DFT results

SnCu2Ag (P21/m, monoclinic)
functional: LDA
DOS within ~0.2 eV of EF: 0.257 states/eV per atom

ordered Ni2Ge0.25Si0.75 (Pm, monoclinic)
functional: LDA
DOS within ~0.4 eV of EF: 0.415 states/eV per atom

ordered Hg0.5Zn0.5O (P3m1, trigonal), phosphorus dopant on an oxygen site (P_O) (4-fold site), 1 in 18
functional: WC
remark: doubtful: it includes the strain energy of another functional's geometry
substitution energy E_sub: 3.11 eV

Al4ZnNi (I422, tetragonal)
functional: PBEsol
unit-cell parameter a: 6.044 Å
lattice parameter c: 4.786 Å
calculated density: 4.407 g/cc
mean nearest-neighbour (NN) spacing: 2.513 Å
min. internuclear distance: 2.393 Å

Sn3Si2CGe4 (Imm2, orthorhombic)
functional: PBE+D3(BJ)
remark: doubtful
DOS within ~0.2 eV of EF: 0.059 states/eV per atom

Ga3Nb3N8 (Pm), Sn substituting for Ga (site 2 of 3), 1 in 6
functional: PBE
remark: doubtful
net spin magnetisation per cell: 0.395 μB
highest spin moment of any atom: 0.113 μB

In3La (Pm-3m, cubic), (111) facet, 11.1 Å film
functional: PBEsol
WF: 3.65 eV

Si2GeC (P-4m2, tetragonal)
functional: rSCAN
volume: 15.1 A^3/atom

NbS2 (P42/mnm, tetragonal), (100) facet, 9.0 Å film
functional: PBE
DOS within ~0.2 eV of EF: 0.875 states/eV per atom

ordered Sn0.5Ge0.5Se (Pmc21, orthorhombic)
functional: PET-MAD-S 1.6 (machine-learned potential)
remark: doubtful: it includes the strain energy of another functional's geometry
ΔHf: -0.31 eV atom⁻¹

InScCdSe4 (P222, orthorhombic)
functional: r2SCAN
volume: 29.5 A^3/atom

Au3AgMg4 (Im-3m, cubic)
functional: r2SCAN
ΔHf: -0.53 eV atom⁻¹

Td-WTe2, iodine dopant on a tellurium site (I_Te) (site 3 of 4), 1 in 16
functional: PBE+D3(BJ)
substitution energy E_sub: 0.29 eV

SnZrSe4 (P-3m1, trigonal), gallium dopant on a tin site (Ga_Sn), 1 in 4
functional: HSE06
remark: doubtful
net spin magnetisation per cell: 0.499 μB
highest spin moment of any atom: 0.063 μB

Hg2PI (R3m, rhombohedral)
functional: vdW-DF-cx
frequency of the lowest Γ-point optical mode (negative values denote imaginary frequencies): 28.05 cm^-1

SnGeSi4 (P-1)
functional: r2SCAN
volume: 22.7 A^3/atom